First-principles data

With transition-state theory on r2SCAN+rVV10, we obtain for the etch step (*Ge)(*GeH)2GeI + HI(g) → (*GeH)2GeI2 + *GeH (HI breaking the Ge-Ge back bond) on H-Ge(110) surface with each top Ge atom singly terminated (supercell cross-section 1.36 nm²) (remark: this method missed its lab check on barriers; other bonds change too) a log10 reaction rate (s⁻¹ per free site, from gas, 1 Torr, 25 °C) of -26.5, a log10 reaction rate (s⁻¹ per free site, from gas, 1 Torr, 250 °C) of -13.7, a log10 reaction rate (s⁻¹ per free site, from gas, 1 Torr, 600 °C) of -6.7, a log base 10 of the per-second reaction rate constant of the adsorbed species at 25 °C of -20.0 and a log base 10 of the per-second reaction rate constant of the adsorbed species at 250 °C of -6.1.
Calculations on the reaction O-Ta(NtBu)(NEtMe)2* + H2O → O-Ta(NtBu)(NEtMe)(OH)* + HNEtMe (co-reactant's ligand exchange; following O-H* + Ta(NtBu)(NEtMe)3 → O-Ta(NtBu)(NEtMe)2* + HNEtMe; the grafted Ta is bonded to one O of the surface) on (101)-oriented alpha-cristobalite SiO$_2$ with a silanol number of 4.9 OH/nm2 (all single silanols) (slab area 1.63 nm² per cell) with transition-state theory on r2SCAN+rVV10 (remark: this method missed its lab check on barriers; a higher saddle may lie on the way; a lower path may exist; the products lie above the transition state; the reference surface relaxed to a lower form) yield a log10 reaction rate (s⁻¹ per free site, from the gas, 1 Torr, 100 °C) of 4.2, a log10 reaction rate (s⁻¹ per free site, from the gas, 1 Torr, 200 °C) of 3.4, a log10 reaction rate (s⁻¹ per free site, from the gas, 1 Torr, 300 °C) of 3.0, a log10 reaction rate (s⁻¹ per free site, from the gas, 1 Torr, 400 °C) of 2.6, a base-10 log of the elementary-step rate constant, in s⁻¹, from the adsorbed initial state at 100 °C of 6.4 and a base-10 log of the elementary-step rate constant, in s⁻¹, from the adsorbed initial state at 200 °C of 7.5.
Calculations on the etch step Br2(g) → Br (held as an anion, near the surface but with no covalent bond to it) + Br (on a further Si and its neighbour Si), with the surface's Si-Si parted (the first reaction of Br2 near the Si-Si chain bond of (*Si)(*SiH)2SiBr) on H-Si(110) surface with each top Si atom singly terminated (supercell cross-section 1.25 nm²) with transition-state theory on rev-vdW-DF2//r2SCAN+rVV10 (remark: r2SCAN+rVV10 missed its lab check on barriers; a lower path may exist; another bond may react more easily) yield a log10 reaction rate (s⁻¹ per free site, from gas, 1 Torr, 25 °C) of -4.3, a log10 reaction rate (s⁻¹ per free site, from gas, 1 Torr, 250 °C) of -1.6, a log10 reaction rate (s⁻¹ per free site, from gas, 1 Torr, 600 °C) of 0.0, a log base 10 of the per-second reaction rate constant of the adsorbed species at 25 °C of 0.2, a log base 10 of the per-second reaction rate constant of the adsorbed species at 250 °C of 5.3 and a log base 10 of the per-second reaction rate constant of the adsorbed species at 600 °C of 8.1.
Calculations on the etch step (*N)2(*NH)SiF + HCl(g) → (*N)(*NH)SiClF + *NH (HCl breaking the Si-N back bond (to *N)) on amorphous Si$_3$N$_4$ terminated with 4.3 F atoms and 4.3 NH groups per nm² (site: Si, initial bonds: F 1.59 Å, N 1.69 Å, N 1.80 Å, N 1.84 Å, bond broken: 1.80 Å, cell area: 1.16 nm²) with transition-state theory on HSE06-D3(BJ)//r2SCAN+rVV10 (remark: r2SCAN+rVV10 missed its lab check on barriers; its edge-sharing tetrahedra may be unusually reactive; one patch of a glass that a learned potential made; one site of one small amorphous model; the surface is metastable, as it has a lower form) yield a log10 reaction rate (s⁻¹ per free site, from gas, 1 Torr, 25 °C) of -12.3, a log10 reaction rate (s⁻¹ per free site, from gas, 1 Torr, 250 °C) of -6.2, a log10 reaction rate (s⁻¹ per free site, from gas, 1 Torr, 600 °C) of -3.0, a log base 10 of the per-second reaction rate constant of the adsorbed species at 25 °C of -9.1, a log base 10 of the per-second reaction rate constant of the adsorbed species at 250 °C of -0.3 and a log base 10 of the per-second reaction rate constant of the adsorbed species at 600 °C of 4.4.